DFT results

| compound | space group | case | method | remark | highest zone-center phonon [cm⁻¹] |
|---|---|---|---|---|---|
| Li5CuO4 | C2/m, No. 12 | - | PBEsol+U | without LO-TO splitting | 654 |
| CdHg3STe3 | R3m | - | Stillinger-Weber (force field) | without LO-TO splitting | 325 |
| CdZn5Se2Te4 | P3m1, No. 156 | - | Stillinger-Weber (force field) | without LO-TO splitting | 305 |
| ordered CdSn0.5Ge0.5N2 | I-4, No. 82 | on the lattice of Zn2SnGeN4 | B3LYP | without LO-TO splitting | 854 |
| B4AlSb3As2 | Imm2, No. 44 | +1.5% uniaxial strain along [001] | r²SCAN | without LO-TO splitting | 605 |
| scandium(III) telluride (Sc2Te3) | C2/c, No. 15 | at 6 GPa | PET-OMAD-S (machine-learned potential) | without LO-TO splitting | 279 |
| Sr2AuP | R-3m, No. 166 | - | PBEsol | without LO-TO splitting | 213 |
| HfTi2S6 | P-31m, No. 162 | - | PET-MAD-S 1.6+D3(BJ) (machine-learned potential) | without LO-TO splitting | 373 |
| W2Mo2S7Se | P3m1 | +0.75% biaxial strain in the (0001) plane | PET-OMAD-S+D3(BJ) (machine-learned potential) | without LO-TO splitting | 459 |
| MoCo3Si4 | R3 | - | HSE06 | without LO-TO splitting | 480 |
| Rb2BaThSe4 | P2/m, No. 10 | - | r²SCAN | without LO-TO splitting | 166 |
| ordered InP0.25Sb0.75 | R3m, No. 160 | - | r²SCAN | without LO-TO splitting | 297 |
| Rh2CuSn | Fm-3m | on the lattice of Rh2CuGe | PET-OMat-S (machine-learned potential) | without LO-TO splitting | 254 |
| AsCl2Br | P1, No. 1 | at 2 GPa | HSE06+D3 | without LO-TO splitting | 370 |
| ordered CdIn1.5Al0.5O4 | R-3m, No. 166 | - | PET-OMAD-S (machine-learned potential) | without LO-TO splitting | 608 |
| ordered Hf1.5Ti0.5Rh | P4mm, No. 99 | -0.75% biaxial strain in the (001) plane | PET-OMAD-S (machine-learned potential) | without LO-TO splitting | 256 |
| MoBr6 | R-3 | at 8 GPa | r²SCAN+rVV10 | without LO-TO splitting | 261 |
| Ta3Cu2 | I4/mmm | - | HSE06 | without LO-TO splitting | 198 |
| ordered Ba2CuSb1.5P0.5 | Cm, No. 8 | - | PBEsol | without LO-TO splitting | 281 |
| SrSbS2Cl | C2/m, No. 12 | - | r²SCAN | without LO-TO splitting | 331 |
| RbKGaF5 | Pmmm, No. 47 | - | PBEsol | without LO-TO splitting | 508 |
| SnMo3S5Te3 | P3m1, No. 156 | - | HSE06+D3(BJ) | without LO-TO splitting | 466 |
| ordered Ti0.5Hf0.5S2 | P-6m2, No. 187 | - | r²SCAN+D3(BJ) | without LO-TO splitting | 390 |
| ordered In0.4Ga0.6Sb | I-4m2, No. 119 | - | PBEsol | without LO-TO splitting | 212 |